Computed values

Formula & Space group & System & Method & Result \\
\hline
triclinic Ta$_{4}$VMoC$_{4}$ & P$\bar{1}$ & neutral vacancy on the C sublattice (next to 1 Mo, 3 Ta and 2 V), 30-atom cell & DFT-HSE06 & density of states within about 0.4 eV of the Fermi level 0.319 states/eV per atom \\
Ni3In2Se2 & R-3m & N substituting for Se, 1 in 8 & SG4 & density of states within about 0.4 eV of the Fermi level 0.482 states/eV per atom \\
RuCoNi & I4mm & Zn substituting for Ni, 1 in 9 & SOGGA11 & density of states within about 0.4 eV of the Fermi level 1.512 states/eV per atom; spin polarisation near the Fermi level -4.49 %; net spin moment of the cell 6.282 μB; largest spin moment on one atom 0.510 μB \\
Mg4Sc5Au & P4/mmm & neutral Sc vacancy (site 1 of 3), 40-atom cell & DFT-PBEsol & density of states within about 0.4 eV of the Fermi level 1.078 states/eV per atom \\
spinel Mg$_{2}$VO$_{4}$ & - & - & r²SCAN+SOC & density of states within about 0.4 eV of the Fermi level 0.365 states/eV per atom; largest spin moment on one atom 1.013 μB; largest orbital moment on one atom, in size 0.018 μB \\
Ti3PtC2 & P63/mmc & - & HISS & density of states within about 0.4 eV of the Fermi level 0.351 states/eV per atom \\
orthorhombic Ba$_{2}$In$_{5}$Ga$_{3}$ & C222 & substitutional Cd impurity at the In site (site 2 of 4), 1 in 15 & DFT-r2SCAN & density of states within about 0.4 eV of the Fermi level 0.277 states/eV per atom \\
Ga3Al2P3Sb2 & R3m & Se substituting for Sb (next to 4 Ga), 1 in 8 & MS-PBEl & density of states within about 0.4 eV of the Fermi level 0.160 states/eV per atom \\